Computed values

- aqueous reaction in which F⁻ breaks the Ge-Ge bond of the Ge model cluster GeH(OH)2-GeH3, 3 further explicit waters, etchant at 1 mol/L, associative path: ωB97M-V/SMD//B3LYP-D4 (remark: this method missed its lab check) Gibbs energy of the reactant complex relative to the separated reactants (25 °C) 28.3 kJ/mol, Gibbs energy of the first intermediate relative to the separated reactants (adduct, 25 °C) 43.5 kJ/mol, Gibbs energy of the second transition state relative to the separated reactants (Ge-Ge breaks, 25 °C) 109.6 kJ/mol, Gibbs energy of the second intermediate relative to the separated reactants (with the bond broken and a new group on the center, 25 °C) 106.7 kJ/mol, Gibbs energy of the third transition state relative to the separated reactants (Ge-O forms, 25 °C) 112.9 kJ/mol, Gibbs energy of the third intermediate relative to the separated reactants (with the bond broken and a new group on the center, 25 °C) 105.2 kJ/mol
- phosphosilicate glass (P/Si molar ratio 0.125, simulated as Si32P4O74), one triplet O2 molecule, at one cell's bottleneck, in a ring of 6 Si, 1 P and 7 O atoms, centred 1.99 Å from the nearest atom of the undisturbed glass, closest contact O to O 2.48 Å: transition-state theory on r2SCAN+rVV10 (remark: not checked against measurements; the glass is a bond-switching model; the search can miss sites where the gas takes an electron or reacts; uncertain by an order of magnitude or more; a real film may be far more permeable) log10 of the permeability in mol/(m s Pa) (that cell's, dilute gas, 25 °C) -29.0, log10 of the permeability in mol/(m s Pa) (that cell's, dilute gas, 200 °C) -23.8, log10 of the permeability in mol/(m s Pa) (that cell's, dilute gas, 400 °C) -21.1, log10 of the permeability in mol/(m s Pa) (that cell's, dilute gas, 900 °C) -18.3